When Ga<sub>2</sub>In<sub>2</sub>AsP<sub>2</sub>Sb (P2) is calculated with HISS, the calculated bandgap energy is 0.97 eV. When TiNbZn4 (F-43m) is calculated with DFT-r2SCAN, the calculated bandgap energy is 0.00 eV. As measured, AuTa3 (Pm-3n) has a band gap of 0 eV (A15, a metal, no gap). We ran TM on A15 AuTa<sub>3</sub> and found that its calculated bandgap energy is 0.00 eV. We ran HISS on NiCaBa (P2<sub>1</sub>/m) and found that its calculated bandgap energy is 0.00 eV. When AgMnInTe3 (P1) is calculated with DFT (LDA), the calculated bandgap energy is 0.47 eV. We ran optB88-vdW on Bi<sub>6</sub>La<sub>3</sub>SbAs<sub>2</sub> (C2/m) (+1% biaxial strain in the (010) plane) and found that its calculated bandgap energy is 0.00 eV. When Rb<sub>6</sub>OTe<sub>2</sub> (P-3m1) (on the lattice of Cs6OTe2) is calculated with DFT-HSE06, the calculated bandgap energy is 2.10 eV. We ran DFT-HSE06 on ZnCdMg<sub>2</sub>O<sub>4</sub> (I-42m) (+0.8% biaxial strain in the (001) plane) and found that its calculated bandgap energy is 2.99 eV. When BiNiTe (Pmn2<sub>1</sub>) is calculated with DFT (LDA), the calculated bandgap energy is 0.00 eV. When Cr<sub>3</sub>VB<sub>2</sub> (Fmm2) (+1.6% uniaxial strain along [001], other dimensions held) is calculated with DFT-HSE06, the calculated bandgap energy is 0.00 eV. In the lab, GaInO3 (β-Ga2O3 type, C2/m) shows a band gap of 3.3 eV (approximate). When GaInO<sub>3</sub> II is calculated with GW (G0W0 from PBE), the calculated bandgap energy is 2.90 eV. When SnPd<sub>2</sub>Mg<sub>2</sub>Sr<sub>2</sub>Ge<sub>3</sub> (C2) is calculated with DFT-r2SCAN, the calculated bandgap energy is 0.00 eV. We ran GAM on TiNi2Al3 (P4/mmm) and found that its calculated bandgap energy is 0.00 eV. We ran DFT-HSE06 on AgHf (P2<sub>1</sub>/m) and found that its calculated bandgap energy is 0.00 eV. We ran DD-RSH-CAM on BiMgSbF<sub>8</sub> (Cm) and found that its calculated bandgap energy is 8.08 eV. When Pb<sub>2</sub>CsF<sub>5</sub> (I4/mmm) (+1.6% uniaxial strain along [100], other dimensions held) is calculated with DD-r2SCANH, the calculated bandgap energy is 6.46 eV.